Simulation summary

We ran LDA on a neutral vacancy on the Ge sublattice (V_Ge) (site 1 of 2) in CuGaGe2O6 [R3] (40-atom supercell, elemental reference states) and found that its defect formation energy is 2.78 eV.

When neutral antisite Al on the Sb sublattice (Al_Sb) (next to 1 Al and 3 Ga) in ordered Ga0.5Al0.5Sb [Cm] (referenced to the elemental phases, 32 atoms per supercell, biaxial ε∥ = -1% in (11-20)) is calculated with LDA (remark: doubtful: it includes the strain energy of another functional's geometry), the defect formation energy is 1.82 eV.

When neutral antisite Hf on the Ta sublattice (Hf_Ta) in C2HfTa [P4/mmm] (32-atom supercell, elemental reference states) is calculated with GGA-PBEsol, the defect formation energy is -0.72 eV.

We ran PET-OMAD-S (machine-learned potential) on neutral antisite Ga on the In sublattice (Ga_In) in CuAu-ordered In0.5Ga0.5Sb (32-atom supercell, elemental reference states) and found that its defect formation energy is -0.10 eV.